{"compound": "Al₄GaInN₆", "space_group": "Cm", "system": "neutral vacant nitrogen site (site 3 of 6), 36-atom supercell", "method": "DFT (PBE)", "remark": "doubtful", "net spin magnetisation per cell [μB]": 0.186, "maximum local spin moment [μB]": 0.031}
{"compound": "GeN₂Zn", "space_group": "P2₁/c", "system": "(010)-oriented surface, 12.7 Å thick film", "method": "DFT (PBEsol)", "E_vac − E_VBM [eV]": 5.88}
{"compound": "Sc₂Se₃", "space_group": "Pnma", "method": "DFT (PBE)", "volume per atom [Å³/atom]": 21.3}
{"compound": "SSeZn₂", "space_group": "Cm", "system": "(010)-oriented surface, 9.7 Å thick film", "method": "DFT (PBEsol)", "E_vac − E_VBM [eV]": 5.88}
{"compound": "CuLiO", "space_group": "I4/mmm", "system": "cadmium dopant on a lithium site, 1 out of 12", "method": "PET-MAD-S 1.6 (machine-learned potential)", "substitution energy [eV]": 2.70}
{"compound": "Al₂CO", "space_group": "R3m", "system": "(11-20)-oriented surface, 6.5 Å thick film", "method": "SevenNet-l3i5 (machine-learned potential)", "E_surf [J/m²]": 1.35}
{"compound": "δ-GaSe", "system": "2D sheet, thickness of 2 layers", "method": "rev-vdW-DF2", "E_vac − E_VBM [eV]": 5.67, "expt.": "GaSe (phase not stated): ionisation energy 5.4 eV"}
{"compound": "ScGa2N3", "space_group": "P3m1", "system": "neutral Li interstitial, 48-atom cell", "method": "DFT (PBEsol)", "remark": "doubtful: the moment doesn't fit the electron count, so bands are partly filled on this k-mesh", "net spin magnetisation per cell [μB]": 0.870, "maximum local spin moment [μB]": 0.121}
{"compound": "Ag₃O₄", "space_group": "P2₁/c", "system": "(010)-oriented surface, 9.2 Å thick film", "method": "DFT (PBEsol)", "average nearest-neighbor distance [Å]": 2.001, "vertical distance between the film's topmost and bottommost nuclei [Å]": 7.826, "min. internuclear distance [Å]": 1.975}
{"compound": "Ti2Pt2GeSi", "space_group": "R3m", "system": "neutral Si vacancy, 24-atom cell, from the pure elements", "method": "TPSS", "remark": "doubtful: it includes the strain energy of another functional's geometry", "formation energy E_f [eV]": 4.06}
{"compound": "As₂In₄NSb", "space_group": "Pmm2", "system": "carbon dopant on an arsenic site (site 1 of 2), 25% C doping", "method": "DFT (r2SCAN)", "unit cell dimension a [Å]": 4.069, "b-axis length [Å]": 4.033, "lattice constant c [Å]": 11.89, "average distance from the impurity site to the 4 nearest atoms [Å]": 2.202, "per-atom volume change ΔV/V_0 [%]": -6.626}
{"compound": "wolframite-type NiO₄W", "system": "(001)-oriented surface, 4.9 Å thick film", "method": "DFT (PBEsol)", "E_vac − E_VBM [eV]": 6.49}
{"compound": "orthorhombic MgN₂Si", "space_group": "Pna2₁", "system": "(010)-oriented surface, 6.5 Å thick film", "method": "PET-OMAD-S (machine-learned potential)", "E_surf [J/m²]": 2.07}
{"compound": "Ge₄Si₄TaTi₂V", "space_group": "C222", "method": "PET-OMat-S (machine-learned potential)", "polycrystalline transverse sound velocity [km s⁻¹]": 3.859, "θ_D from the mean sound velocity [K]": 515.8}
{"compound": "Hg₃Se₂Te", "space_group": "Imm2", "system": "(010)-oriented surface, 20.4 Å thick film", "method": "Stillinger-Weber (force field)", "E_surf [J/m²]": 0.51}
{"compound": "AlGaIn₂N₄", "space_group": "Pm", "method": "GLLB-SC", "electron effective mass [m₀]": 0.17}
{"compound": "Mo₆Ti", "space_group": "C2/m", "method": "DFT (PBEsol)", "bulk modulus K [GPa]": 253}
{"compound": "HfSeTe", "system": "2D sheet", "method": "DFT (PBEsol)", "E_vac − E_F [eV]": 4.84}
{"compound": "Cl₂Fe", "space_group": "R-3m", "system": "2D sheet, thickness of 3 layers", "method": "rev-vdW-DF2", "cleaving energy [J/m²]": 0.24}
{"compound": "rocksalt CHf", "system": "zirconium dopant on a hafnium site, 1 out of 16", "method": "DFT (PBEsol)", "remark": "doubtful", "electronic density of states near the Fermi level (within about 0.4 eV) [states/eV per atom]": 0.143}
{"compound": "GaInO₃", "space_group": "R-3", "method": "PBE+D4", "remark": "doubtful: it includes the strain energy of another functional's geometry", "enthalpy of formation [eV atom⁻¹]": -1.78}
{"compound": "chalcopyrite CuInTe₂", "system": "(110)-oriented surface, 8.9 Å thick film", "method": "DFT (PBE)", "theoretical band gap [eV]": 0.71, "expt.": "bulk CuInTe2 (chalcopyrite, I-42d): band gap 0.98 eV"}
{"compound": "N₃Nb₂", "space_group": "P-3m1", "system": "(10-10)-oriented surface, 10.4 Å thick film", "method": "DFT-LDA", "remark": "doubtful: it includes the strain energy of another functional's geometry", "E_surf [J/m²]": 2.58}
{"compound": "Sr4Bi3", "space_group": "I-43d", "method": "PBE+D3(BJ)", "remark": "doubtful", "electronic density of states near the Fermi level (within about 0.4 eV) [states/eV per atom]": 0.529}
{"compound": "Li₂MnN₂", "space_group": "P-3m1", "system": "oxygen dopant on a nitrogen site, 1 out of 18", "method": "WC", "theoretical E_gap (HOMO-LUMO) [eV]": 0.000}
{"compound": "PtSiTi", "space_group": "I-4m2", "system": "neutral vacant platinum site, -0.8% biaxial strain in the (001) plane of the ordered structure, 24-atom supercell, referenced to the pure elements", "method": "PET-OMat-S (machine-learned potential)", "formation energy E_f [eV]": 3.35}
{"compound": "RhRu", "space_group": "R-3m", "system": "neutral vacant rhodium site, 32-atom cell, Ru-rich growth conditions", "method": "SevenNet-0 (machine-learned potential)", "formation energy E_f [eV]": 1.79}
{"compound": "Al₅As₄P", "space_group": "I-4m2", "system": "(100)-oriented surface, 8.0 Å thick film", "method": "DFT (PBEsol)", "E_surf [J/m²]": 0.83}
{"compound": "wurtzite BP", "space_group": "P6₃mc", "system": "(10-10)-oriented surface, 11.1 Å thick film", "method": "DFT (PBE)", "CBM depth below vacuum [eV]": 4.46}
{"compound": "Zr2CN", "space_group": "P4/mmm", "method": "WC", "remark": "doubtful: it includes the strain energy of another functional's geometry", "mixing enthalpy with respect to Fm-3m ZrN and Fm-3m ZrC [meV per atom]": -43.56}
{"compound": "FeB-type SiTi", "space_group": "Pnma", "system": "(100)-oriented surface, 6.5 Å thick film", "method": "DFT (PBEsol)", "remark": "doubtful: it includes the strain energy of another functional's geometry", "E_surf [J/m²]": 2.51}
{"compound": "CdHgMg₂Te₄", "space_group": "P1", "system": "neutral vacant mercury site, 32-atom supercell", "method": "PBE+D3(BJ)", "theoretical width of the largest electronic gap close to E_F [eV]": 1.338, "theoretical E_gap (HOMO-LUMO) [eV]": 0.000}